According to r²SCAN+rVV10 with HSE06 band edges, Pna21 MgGeN2(010) deposited on I-4 Cu2ZnSnS4(100) has a band offset VBM(MgGeN2) − VBM(Cu2ZnSnS4) of -1.74 eV and a band offset CBM(MgGeN2) − CBM(Cu2ZnSnS4) of 1.09 eV.
At the r²SCAN+rVV10 with dielectric-dependent hybrid r²SCAN band edges level, F-43m CdS(100) deposited on F-43m InP(100), fit 2 shows a band offset VBM(CdS) − VBM(InP) of -0.83 eV. As measured, the interface of InP with CdS has a valence band offset of 0.77 eV (in size, (100) face, crystalline CdS on InP(100), photoemission).
At the r²SCAN+rVV10 with HSE06 band edges level, P-3m1 SrMg2Sb2(0001) on Pnma Nd2S3(101) (remark: 4f levels left out) shows a band offset VBM(SrMg2Sb2) − VBM(Nd2S3) of 1.31 eV and a band offset CBM(SrMg2Sb2) − CBM(Nd2S3) of 1.17 eV.
At the r²SCAN+rVV10 with HSE06 band edges level, I41/amd ScVO4(100) deposited on I41/amd HfSiO4(100) shows a band offset VBM(ScVO4) − VBM(HfSiO4) of 0.10 eV and a band offset CBM(ScVO4) − CBM(HfSiO4) of -3.05 eV.
According to r²SCAN+rVV10 with HSE06 band edges, I-42d CdGeAs2(101) deposited on I-42d ZnSnAs2(101), fit 2 (remark: not checked against measurements) has a band offset VBM(CdGeAs2) − VBM(ZnSnAs2) of -0.01 eV and a band offset CBM(CdGeAs2) − CBM(ZnSnAs2) of -0.20 eV.
At the r²SCAN+rVV10 with HSE06 band edges level, I-42d AgAlTe2(110) deposited on P-4m2 InGaSb2(112) [zincblende (110)], fit 2 (remark: not checked against measurements) shows a band offset VBM(AgAlTe2) − VBM(InGaSb2) of -0.90 eV and a band offset CBM(AgAlTe2) − CBM(InGaSb2) of 0.95 eV.
According to r²SCAN+rVV10 with HSE06 band edges, P41212 SiO2(100) deposited on P-3m1 AgScSe2(10-10) has a band offset VBM(SiO2) − VBM(AgScSe2) of -3.89 eV and a band offset CBM(SiO2) − CBM(AgScSe2) of 2.32 eV.
According to r²SCAN+rVV10 with HSE06 band edges, P-3m1 CaZn2As2(0001) deposited on P63mc InN(0001)A has a band offset VBM(CaZn2As2) − VBM(InN) of 1.07 eV and a band offset CBM(CaZn2As2) − CBM(InN) of 1.59 eV.
At the r²SCAN+rVV10 with HSE06 band edges level, Pn-3m SiC2N4(111) on P-3m1 Tm2O2S(0001) (remark: 4f levels left out) shows a band offset VBM(SiC2N4) − VBM(Tm2O2S) of -0.42 eV and a band offset CBM(SiC2N4) − CBM(Tm2O2S) of 1.01 eV.
At the r²SCAN+rVV10 with HSE06 band edges level, I-42d CdSnAs2(100) on P-4m2 InGaSb2(001) [zincblende (100)], fit 3 (remark: not checked against measurements) shows a band offset VBM(CdSnAs2) − VBM(InGaSb2) of -0.40 eV and a band offset CBM(CdSnAs2) − CBM(InGaSb2) of -0.32 eV.
At the r²SCAN+rVV10 level, I-42d ZnSnP2(110) deposited on F-43m ZnSe(110) (remark: not checked against measurements) shows a band offset VBM(ZnSnP2) − VBM(ZnSe) of 0.49 eV and a band offset CBM(ZnSnP2) − CBM(ZnSe) of 0.00 eV.
At the r²SCAN+rVV10 with HSE06 band edges level, R-3m RbLuSe2(0001) deposited on I4/mmm SrO2(001) shows a band offset VBM(RbLuSe2) − VBM(SrO2) of 4.05 eV and a band offset CBM(RbLuSe2) − CBM(SrO2) of 2.00 eV.
According to HSE, I-42d CuInS2(101) deposited on I-42d CuAlSe2(101) (remark: not checked against measurements) has a band offset VBM(CuInS2) − VBM(CuAlSe2) of -0.02 eV and a band offset CBM(CuInS2) − CBM(CuAlSe2) of -1.13 eV.
At the r²SCAN+rVV10 with HSE06 band edges level, Fm-3m NaCl(100) deposited on Cmcm Sr3Sn2O7(100) shows a band offset VBM(NaCl) − VBM(Sr3Sn2O7) of -1.01 eV and a band offset CBM(NaCl) − CBM(Sr3Sn2O7) of 1.55 eV.
At the r²SCAN+rVV10 with HSE06 band edges level, Pm-3m KZnF3(100) deposited on P4/nmm PbClF(001) shows a band offset VBM(KZnF3) − VBM(PbClF) of 0.55 eV.
At the r²SCAN+rVV10 with HSE06 band edges level, P-3m1 La2O2S(0001) deposited on Fdd2 TiP2S6(110) shows a band offset VBM(La2O2S) − VBM(TiP2S6) of 0.60 eV and a band offset CBM(La2O2S) − CBM(TiP2S6) of 2.36 eV.